First-principles data

crystal, space group, method, result, observed
wurtzite-stannite Cu2CdGeS4, Pmn21, HSEsol, calculated electronic band gap 1.8 eV, band gap = 2.05 eV (orthorhombic)
LuSi (lutetium monosilicide), Cmcm, OFR2, a-axis lattice constant 4.112 Å; b 10.187 Å; lattice constant c 3.737 Å, "a = 4.15, c = 3.75 Å (on the paper's own axes)"